First-principles data

orthorhombic MnPd3Zn (#63) by r2SCAN => nearest-neighbour Mn–Pd distance 2.61 Å, nearest-neighbour Pd–Zn distance 2.62 Å
V2CoIr2CuAl2 (P-4m2) by r2SCAN => nearest-neighbour V–Co distance 2.56 Å, nearest-neighbour V–Ir distance 2.56 Å, nearest-neighbour Cu–Al distance 2.57 Å, nearest-neighbour Ir–Al distance 2.57 Å
orthorhombic Nb2Ru3Zn (#65) by r2SCAN => nearest-neighbour Nb–Ru distance 2.61 Å, nearest-neighbour Ru–Zn distance 2.69 Å
monoclinic Ba2SrF8 (#12) by r2SCAN => minimum F–F interatomic distance 1.99 Å, nearest-neighbour Sr–F distance 2.45 Å, nearest-neighbour Ba–F distance 2.62 Å